Computed values

At the optB88-vdW//rev-vdW-DF2 level, Mo(N(CH3)2)2 adsorbed on a (110)-oriented, silicon-terminated Mo5Si3 substrate (remark: the same calculation in rev-vdW-DF2 missed its lab check) shows a formation energy (reference phases: Mo(s), CH4(g), NH3(g), H2(g)) of 2.68 eV.

According to HSE06-D3(BJ)//r2SCAN+rVV10, the etch step (*N)2(*NH)Ge(NH2) + HCl(g) → (*N)2(*NH)GeCl + NH3(g) (HCl replacing NH2; Ge in place of the reacting Si atom) on β-Si3N4(0001) surface with 6.0 NH2 groups and 6.0 NH groups per nm² (in-plane cell area of 1.50 nm²) (remark: the saddle covers only a later part of the step) has a calculated thin-slab energy gap at the reaction saddle point, taking surface states into account of 3.39 eV.

At the RPBE//r2SCAN+rVV10 level, a rearranged form of bare β-Ga2O3(010), after replacing 0.7 O per nm² by S (1.37 nm² cell) shows a change in vacuum level on surface modification, aligned to the potential in the slab interior of 0.05 eV.

At the optB88-vdW//rev-vdW-DF2 level, NH2 overlayer on CoSi2(110) with both Co and Si exposed (A = 1.21 nm²) (remark: not checked against measurements) shows an integral formation energy per adsorbate at 0.8 nm⁻², NH3(g)/H2(g) references of -1.06 eV, an integral formation energy per adsorbate at 3.3 nm⁻², NH3(g)/H2(g) references of -0.93 eV, an integral formation energy per adsorbate at 4.9 nm⁻², NH3(g)/H2(g) references of -0.89 eV, an integral formation energy per adsorbate at 6.6 nm⁻², NH3(g)/H2(g) references of -0.76 eV, an integral formation energy per adsorbate at 8.2 nm⁻², NH3(g)/H2(g) references of -0.66 eV and an integral formation energy per adsorbate at 9.9 nm⁻², NH3(g)/H2(g) references of -0.56 eV.

At the r2SCAN+rVV10 level, the reaction In(CH3)3(g) → In(CH3)2* + CH3* (dissociative adsorption; In(CH3)2 goes to the N rest atom and CH3 to the Ga adatom) at an adatom and the nearest rest atom (bare Ga and bare N) on bare GaN(000-1)-2×2 surface with Ga adatoms (surface supercell of 1.05 nm²) (remark: not checked against measurements) shows a pre-reaction adsorption energy, negative when bound of -2.52 eV and an energy of the product relative to the separated reactants of -3.67 eV.

According to ωB97M-V/SMD//B3LYP-D4, aqueous-phase HF attack cleaving the Ge–N linkage of the Ge(OH)3-NH2 cluster representing an oxidized germanium nitride surface (extra explicit waters: 3, etchant: 1 M, mechanism: associative) (remark: this method missed its lab check) has a relative electronic energy of the pre-reactive complex (separated reactants set to zero) of -65.1 kJ/mol, an electronic energy of TS1 (Ge–F bond formation) relative to the isolated reactants of -55.9 kJ/mol, an electronic energy of INT (adduct) relative to infinitely separated reactants of -112.3 kJ/mol and a ΔE_elec of the product complex vs. separated reactants of -114.9 kJ/mol.

At the PBE0-D4//rev-vdW-DF2 level, solid La(C11H17)3 (C11H17 has SMILES CCc1c(C)c(C)[c-](C)c1C) (molecular crystal, space group P-1, 2 formula units per primitive cell) (remark: the same calculation in rev-vdW-DF2 missed its lab check on differences between like compounds) shows an E_sub (no ZPE or thermal corrections) of 137.8 kJ/mol, a sublimation enthalpy at 298 K, estimated as the static lattice energy magnitude minus 2RT of 132.9 kJ/mol and a D4 London dispersion contribution to the sublimation energy (no vibrations) of 166.7 kJ/mol.

At the r2SCAN+rVV10 level, AlEt3 adsorbed on bare Si0.5Ge0.5(100), with buckled dimers (p(2×2)) (coverage 0.82 per nm², reacted: split into AlC4H10 (on Ge) and C2H5 (on Si), 1 Al-C bond opened) (remark: this method missed its lab check; one random arrangement of the alloy; counts from the monomer, though the vapour can be largely dimers; other products may be lower) shows an energy of reactive adsorption from the gas phase, negative for exothermic adsorption of -2.76 eV.